Crystal & Symmetry & System & Theory & Remark & Result \\
\hline
diamond cubic elemental silicon & Fd-3m, no. 227 & H interstitial adjacent to Sn on a lattice site (H_i–Sn_Si), charge 0, spin 1/2, about C3v symmetry, nucleus: Si with 3 Si at 2.34 to 2.35 Å and 1 Sn at 2.55 Å, 2.55 Å from the atom with the most spin, mean of 3 alike & r2SCAN on HSE06 geometries & this charge is never the stable one; sensitive to the k-mesh & N↑ − N↓ in the atom's Voronoi cell 0.032 electrons \\
hydroxylated anatase TiO2(001) surface (4.7 terminal OH/nm²) & - & N atom (in C4H12N2Ti; bonded to 2 C and Ti, and to Ti of the surface) of the adsorbed product of the step O-H* + O-Ti(NMe2)3* → (O)2Ti(NMe2)2* + HNMe2 (earlier: Ti(NMe2)4 binds at O-H and loses NMe2 as HNMe2), coverage 0.78 per nm² & r2SCAN ΔSCF on r2SCAN+rVV10 geometries & its lab check passed, but had no case like this; the real surface's full reconstruction is left out; the product may have lower forms & nitrogen 1s ionisation energy referred to the adsorbate-free surface's vacuum level after calibration against a single measured line 403.66 eV \\
first transition state in the aqueous cleavage of the Si-O bond of Si(OH)F2-OSiH3 (a cluster model of SiO2) by OH⁻ with N(CH3)4⁺ & - & 3 further explicit waters, etchant at 1 mol/L, its parts already together, associative path; at this point: Si-O forms and 2 H transfers & B3LYP-D4/C-PCM & - & distance between the central Si and the leaving O 1.629 angstrom; magnitude of the imaginary vibrational frequency 190 1/cm; Si-O distance (forming bond) 2.253 angstrom; forming bond–leaving group bond angle 83 degrees \\
vanadium on W's site in free-standing monolayer WSe2 (2H) under 2% biaxial compression & - & - & HSE06 hybrid DFT & - & preferred charge state when the Fermi level lies at the middle of the band gap -1 e; highest stable charge state 0.00 e; most negative stable charge state -1 e \\
amorphous indium gallium zinc oxide with an atomic ratio of In:Ga:Zn = 2:1:1 & - & Zn atom (bonded to 4 O; 2.33 Å from the defect) at interstitial H (charge -1; as a hydroxyl; nearest metals Zn at 2.3 Å, In at 2.6 Å, In at 2.7 Å, In at 3.0 Å and In at 3.0 Å) & r2SCAN meta-GGA & such values missed their lab check; a learned potential made the glass; it may ionize in a larger cell; metals trap two of the electrons, and in HSE06 such forms are almost never as stable as charge +1 & ⁶⁷Zn NMR quadrupolar coupling parameter C_Q -13.5 MHz; electric field gradient asymmetry parameter 0.80 \\
Ta (elemental tantalum) & Im-3m, no. 229 & Bi on a lattice site (Bi_Ta) & RPBE + defect scattering theory & - & residual resistivity per atomic percent in the dilute limit 7.57 μΩ cm per at.% \\
NiSi (nickel monosilicide) & Pnma, no. 62 & substitutional Ti impurity at the Si site (Ti_Si) & r2SCAN + defect scattering theory & not checked against measurements & Δρ_0,avg/c in the dilute limit 19.2 μΩ cm per at.%; a-axis residual resistivity per atomic percent in the dilute limit 14.6 μΩ cm per at.%; specific residual resistivity along the b axis (dilute limit) 24.5 μΩ cm per at.%; c-axis residual resistivity per atomic percent in the dilute limit 18.4 μΩ cm per at.% \\
two-atom system of uncharged F and Na in free space & - & lowest electronic state found, head-on collision, by centre-of-mass energy & scalar-relativistic ωB97M-V & not checked against measurements & classical turning point at 1000 eV 0.3061 angstrom; classical turning point at 3000 eV 0.1751 angstrom \\